DFT results

Task: estimate the rev-vdW-DF2 with HSE06 band edges result for Cd_Al in YAl₃N₄ (Cm, No. 8) (ordered alloy, Wyckoff position 2a, coordinated by 4 N at an average distance of 1.96 Å, chemical potentials referenced to the elemental phases) (remark: not converged with the cell's size; not checked against measurements).
Answer: formation energy with the Fermi level at midgap 3.41 eV and favored charge state for the Fermi level at the gap center -1 e

Task: estimate the DFT-HSE06 result for interstitial Mo in Ga3AlP4 (P-43m) (an ordered alloy, with the pure elements as reservoirs) (remark: a lower state may be missing; a hybrid suits this metal reservoir poorly; not checked against measurements).
Answer: formation energy with the Fermi level at midgap 3.31 eV, favored charge state for the Fermi level at the gap center 0.00 e, E_form at the VBM (q = +2) 1.74 eV, E_form at the VBM (q = +1) 2.23 eV and E_form at the VBM (q = 0) 3.31 eV